Calculated properties

| Formula | Space group | Case | Functional | Maximum dynamically screened moment of a d shell in the paramagnetic state [Bohr magnetons] | Maximum equal-time d-shell moment [Bohr magnetons] |
|---|---|---|---|---|---|
| LuScMn2Ru2Si2Ge2 | #21 | superlattice period 1 + 1 | PBEsol+DMFT | 2.704 | 3.051 |